Cu2Ga9La3 (Immm)
functional: r²SCAN
EFG tensor eigenvalue Vzz for Cu: 0.25 ×10²¹ V/m²
EFG asymmetry (Cu): 0.03
absolute value of eQV_zz/h at the copper nucleus: 1.32 MHz
position of the highest-frequency peak in the copper NQR spectrum: 0.658 MHz

SrCaZnSbAs (Cmc21)
functional: r²SCAN+rVV10
EFG tensor eigenvalue Vzz for Sr: 1.72 ×10²¹ V/m²
EFG asymmetry (Sr): 0.68
absolute value of eQV_zz/h at the strontium nucleus: 12.7 MHz
position of the highest-frequency peak in the strontium NQR spectrum: 2.03 MHz
EFG tensor eigenvalue Vzz for Ca: 1.43 ×10²¹ V/m²
EFG asymmetry (Ca): 0.55

CaSnSiO5 (C2/c)
functional: r²SCAN
EFG tensor eigenvalue Vzz for Si: -0.95 ×10²¹ V/m²
EFG asymmetry (Si): 0.57

Na4Sc3MoO8 (R-3m)
functional: r²SCAN+U
EFG tensor eigenvalue Vzz for Sc: 2.23 ×10²¹ V/m²
EFG asymmetry (Sc): 0.31
absolute value of eQV_zz/h at the scandium nucleus: 11.9 MHz
position of the highest-frequency peak in the scandium NQR spectrum: 2.52 MHz
EFG tensor eigenvalue Vzz for Mo: 1.85 ×10²¹ V/m²
EFG asymmetry (Mo): 0.02

Cl8Cr3Li (R-3m)
functional: r²SCAN+U+rVV10
EFG tensor eigenvalue Vzz for Li: 0.01 ×10²¹ V/m²
EFG tensor eigenvalue Vzz for Cr: -5.42 ×10²¹ V/m²
EFG asymmetry (Cr): 0.03
absolute value of eQV_zz/h at the chromium nucleus: 19.7 MHz
position of the highest-frequency peak in the chromium NQR spectrum: 9.83 MHz

BiBr6Ir (C2)
functional: r²SCAN+rVV10
EFG tensor eigenvalue Vzz for Bi: 13.5 ×10²¹ V/m²
EFG asymmetry (Bi): 0.15
absolute value of eQV_zz/h at the bismuth nucleus: 138 MHz
position of the highest-frequency peak in the bismuth NQR spectrum: 23.0 MHz

AlAu4Zn5 (C2/m)
functional: r²SCAN
EFG tensor eigenvalue Vzz for Al: 0.87 ×10²¹ V/m²
EFG asymmetry (Al): 0.73
absolute value of eQV_zz/h at the aluminum nucleus: 3.07 MHz
position of the highest-frequency peak in the aluminum NQR spectrum: 0.849 MHz

Ca2AgAl (P4/mmm)
functional: r²SCAN
EFG tensor eigenvalue Vzz for Al: 0.79 ×10²¹ V/m²
EFG asymmetry (Al): 0.00
absolute value of eQV_zz/h at the aluminum nucleus: 2.80 MHz
position of the highest-frequency peak in the aluminum NQR spectrum: 0.839 MHz

Ge3Ni2Y3 (Cmcm)
functional: r²SCAN
EFG tensor eigenvalue Vzz for Ni: 3.10 ×10²¹ V/m²
EFG asymmetry (Ni): 0.67
absolute value of eQV_zz/h at the nickel nucleus: 12.2 MHz
position of the highest-frequency peak in the nickel NQR spectrum: 6.52 MHz

AsGaN2V4 (P-6m2)
functional: r²SCAN
EFG tensor eigenvalue Vzz for Ga: -14.5 ×10²¹ V/m²
EFG asymmetry (Ga): 0.00
absolute value of eQV_zz/h at the gallium nucleus: 60.1 MHz
position of the highest-frequency peak in the gallium NQR spectrum: 30.1 MHz
EFG tensor eigenvalue Vzz for As: -11.9 ×10²¹ V/m²
EFG asymmetry (As): 0.00

As3SSc8Se4 (R-3m)
functional: r²SCAN
EFG tensor eigenvalue Vzz for As: -0.42 ×10²¹ V/m²
EFG asymmetry (As): 0.14
absolute value of eQV_zz/h at the arsenic nucleus: 3.19 MHz
position of the highest-frequency peak in the arsenic NQR spectrum: 1.60 MHz
EFG tensor eigenvalue Vzz for S: 0.40 ×10²¹ V/m²
EFG asymmetry (S): 0.00

BiZnZr6 (Pm-3)
functional: r²SCAN
EFG tensor eigenvalue Vzz for Zr: 9.04 ×10²¹ V/m²
EFG asymmetry (Zr): 0.62
absolute value of eQV_zz/h at the zirconium nucleus: 38.5 MHz
position of the highest-frequency peak in the zirconium NQR spectrum: 10.8 MHz
EFG tensor eigenvalue Vzz for Zn: 0.00 ×10²¹ V/m²
EFG tensor eigenvalue Vzz for Bi: 0.00 ×10²¹ V/m²

Co2RhSi2 (P4/mbm)
functional: r²SCAN
EFG tensor eigenvalue Vzz for Co: 4.15 ×10²¹ V/m²
EFG asymmetry (Co): 0.84
absolute value of eQV_zz/h at the cobalt nucleus: 42.2 MHz
position of the highest-frequency peak in the cobalt NQR spectrum: 8.35 MHz
EFG tensor eigenvalue Vzz for Rh: -3.39 ×10²¹ V/m²
EFG asymmetry (Rh): 0.00

BeCsF3 (Pnma)
functional: r²SCAN
EFG tensor eigenvalue Vzz for Cs: 8.32 ×10²¹ V/m²
EFG asymmetry (Cs): 0.50
absolute value of eQV_zz/h at the cesium nucleus: 0.690 MHz
position of the highest-frequency peak in the cesium NQR spectrum: 0.144 MHz
EFG tensor eigenvalue Vzz for Be: -0.36 ×10²¹ V/m²
EFG asymmetry (Be): 0.65

YSc2Ag6 (C2/m)
functional: r²SCAN
EFG tensor eigenvalue Vzz for Y: -2.76 ×10²¹ V/m²
EFG asymmetry (Y): 0.22
EFG tensor eigenvalue Vzz for Sc: 0.64 ×10²¹ V/m²
EFG asymmetry (Sc): 0.34
absolute value of eQV_zz/h at the scandium nucleus: 3.41 MHz
position of the highest-frequency peak in the scandium NQR spectrum: 0.721 MHz

B2MgO6Pb2 (C2/m)
functional: r²SCAN
EFG tensor eigenvalue Vzz for Pb: 14.2 ×10²¹ V/m²
EFG asymmetry (Pb): 0.75
EFG tensor eigenvalue Vzz for Mg: 1.43 ×10²¹ V/m²
EFG asymmetry (Mg): 0.19
absolute value of eQV_zz/h at the magnesium nucleus: 6.89 MHz
position of the highest-frequency peak in the magnesium NQR spectrum: 2.05 MHz

As2CeLiZn (P3m1)
functional: r²SCAN
EFG tensor eigenvalue Vzz for Li: 0.021 ×10²¹ V/m²
EFG asymmetry (Li): 0.00
absolute value of eQV_zz/h at the lithium nucleus: 0.020 MHz
position of the highest-frequency peak in the lithium NQR spectrum: 0.010 MHz
EFG tensor eigenvalue Vzz for Zn: -2.01 ×10²¹ V/m²
EFG asymmetry (Zn): 0.00

Ba2Au2SnAs (P-6m2)
functional: r²SCAN
EFG tensor eigenvalue Vzz for Ba: -3.74 ×10²¹ V/m²
EFG asymmetry (Ba): 0.00
absolute value of eQV_zz/h at the barium nucleus: 21.3 MHz
position of the highest-frequency peak in the barium NQR spectrum: 10.7 MHz
EFG tensor eigenvalue Vzz for Sn: -9.45 ×10²¹ V/m²
EFG asymmetry (Sn): 0.00

Ca2PaP3 (C2/m)
functional: r²SCAN
EFG tensor eigenvalue Vzz for Pa: 6.69 ×10²¹ V/m²
EFG asymmetry (Pa): 0.22

ordered Ba0.8Ca0.2ZrO3 (P4/m)
functional: r²SCAN
EFG tensor eigenvalue Vzz for Ba: 1.12 ×10²¹ V/m²
EFG asymmetry (Ba): 0.65
absolute value of eQV_zz/h at the barium nucleus: 6.40 MHz
position of the highest-frequency peak in the barium NQR spectrum: 3.42 MHz
EFG tensor eigenvalue Vzz for Ca: 0.191 ×10²¹ V/m²
EFG asymmetry (Ca): 0.00

Ta4VW3 (Pmmm)
functional: r²SCAN
EFG tensor eigenvalue Vzz for V: -0.35 ×10²¹ V/m²
EFG asymmetry (V): 0.11
absolute value of eQV_zz/h at the vanadium nucleus: 0.435 MHz
position of the highest-frequency peak in the vanadium NQR spectrum: 0.093 MHz

BMnO4Pb (Pnma)
functional: r²SCAN+U
EFG tensor eigenvalue Vzz for Pb: -21.3 ×10²¹ V/m²
EFG asymmetry (Pb): 0.89
EFG tensor eigenvalue Vzz for Mn: -1.72 ×10²¹ V/m²
EFG asymmetry (Mn): 0.41
absolute value of eQV_zz/h at the manganese nucleus: 13.7 MHz
position of the highest-frequency peak in the manganese NQR spectrum: 3.99 MHz

ammonium aluminium borohydride (Fddd)
functional: r²SCAN+rVV10
EFG tensor eigenvalue Vzz for N: -0.025 ×10²¹ V/m²
EFG asymmetry (N): 0.70
absolute value of eQV_zz/h at the nitrogen nucleus: 0.012 MHz
position of the highest-frequency peak in the nitrogen NQR spectrum: 0.011 MHz
EFG tensor eigenvalue Vzz for Al: 1.39 ×10²¹ V/m²
EFG asymmetry (Al): 0.03

Cd2K2SeTe2 (C2/m)
functional: r²SCAN+rVV10
EFG tensor eigenvalue Vzz for Te: -13.4 ×10²¹ V/m²
EFG asymmetry (Te): 0.51
EFG tensor eigenvalue Vzz for Se: 28.8 ×10²¹ V/m²
EFG asymmetry (Se): 0.07

YFe2B6 (Immm)
functional: r²SCAN
EFG tensor eigenvalue Vzz for Y: 0.38 ×10²¹ V/m²
EFG asymmetry (Y): 0.41
EFG tensor eigenvalue Vzz for Fe: -4.69 ×10²¹ V/m²
EFG asymmetry (Fe): 0.82

YBi2O4Se (P4/mmm)
functional: r²SCAN
EFG tensor eigenvalue Vzz for Y: -2.50 ×10²¹ V/m²
EFG asymmetry (Y): 0.00
EFG tensor eigenvalue Vzz for Bi: -22.3 ×10²¹ V/m²
EFG asymmetry (Bi): 0.00
absolute value of eQV_zz/h at the bismuth nucleus: 227 MHz
position of the highest-frequency peak in the bismuth NQR spectrum: 37.9 MHz

Cu9La3Ni2 (Immm)
functional: r²SCAN
EFG tensor eigenvalue Vzz for Ni: -1.05 ×10²¹ V/m²
EFG asymmetry (Ni): 0.22
absolute value of eQV_zz/h at the nickel nucleus: 4.12 MHz
position of the highest-frequency peak in the nickel NQR spectrum: 2.07 MHz

NbCu2 (P6/mmm)
functional: r²SCAN
EFG tensor eigenvalue Vzz for Nb: 5.51 ×10²¹ V/m²
EFG asymmetry (Nb): 0.00
absolute value of eQV_zz/h at the niobium nucleus: 42.6 MHz
position of the highest-frequency peak in the niobium NQR spectrum: 7.10 MHz
EFG tensor eigenvalue Vzz for Cu: 2.39 ×10²¹ V/m²
EFG asymmetry (Cu): 0.00

Sr3Ge3Si (C2/m)
functional: r²SCAN
EFG tensor eigenvalue Vzz for Si: -2.84 ×10²¹ V/m²
EFG asymmetry (Si): 0.34

Co5Fe (P-1)
functional: r²SCAN
EFG tensor eigenvalue Vzz for Fe: -1.59 ×10²¹ V/m²
EFG asymmetry (Fe): 0.15

AsLaRh (P63/mmc)
functional: r²SCAN
EFG tensor eigenvalue Vzz for As: -4.87 ×10²¹ V/m²
EFG asymmetry (As): 0.00
absolute value of eQV_zz/h at the arsenic nucleus: 36.6 MHz
position of the highest-frequency peak in the arsenic NQR spectrum: 18.3 MHz

Co2Sb2VY (Pmn21)
functional: r²SCAN
EFG tensor eigenvalue Vzz for Y: -2.62 ×10²¹ V/m²
EFG asymmetry (Y): 0.34
EFG tensor eigenvalue Vzz for V: -1.25 ×10²¹ V/m²
EFG asymmetry (V): 0.31
absolute value of eQV_zz/h at the vanadium nucleus: 1.57 MHz
position of the highest-frequency peak in the vanadium NQR spectrum: 0.333 MHz